{"formula": "bare (111) face of copper", "case": "reaction CoCp(CO)2 → Co(C5H5)(CO)* + CO* (CoCp(CO)2 = dicarbonyl(cyclopentadienyl)cobalt) at a full inhibitor layer of aniline (bound by aniline → C6H6N* + ½ H2; 5.4 per nm²), 1.48 nm² cell, gas at 10 Pa", "xc": "transition-state theory on optB88-vdW//r²SCAN+rVV10", "remark": "not checked against measurements; a surface atom is drawn up, over an unknown barrier; from a constrained structure, not a true saddle; with estimated vibrations", "log10 of the surface reaction rate constant relative to the adsorbed state, k in s⁻¹, T = 250 °C": -16.7}